Simulation summary

We ran PBE0-D3(BJ) on the gas-phase reaction SiH3(CH2Ph) → SiH3 + CH2Ph and found that its Si-C distance to the leaving ligand in the reactant is 1.885 Å, its total Wiberg-Mayer bond order to the leaving ligand is 0.90, its relaxed force constant of the bond that breaks is 268 N/m, its Bader charge on the leaving ligand in the reactant is -0.68 e and its electronic dissociation energy to unrelaxed fragments is 369 kJ/mol.

When the gas-phase reaction SiH2Et2 → SiH2Et + Et is calculated with PBE0-D3(BJ), the Si-C distance to the leaving ligand in the reactant is 1.879 Å, the total Wiberg-Mayer bond order to the leaving ligand is 0.91, the relaxed force constant of the bond that breaks is 277 N/m, the Bader charge on the leaving ligand in the reactant is -0.69 e and the electronic dissociation energy to unrelaxed fragments is 396 kJ/mol.

We ran PBE0-D3(BJ) on the gas-phase reaction Si(vinyl)4 → Si(vinyl)3 + vinyl and found that its Si-C distance to the leaving ligand in the reactant is 1.867 Å, its total Wiberg-Mayer bond order to the leaving ligand is 0.87, its relaxed force constant of the bond that breaks is 291 N/m, its Bader charge on the leaving ligand in the reactant is -0.71 e and its electronic dissociation energy to unrelaxed fragments is 423 kJ/mol.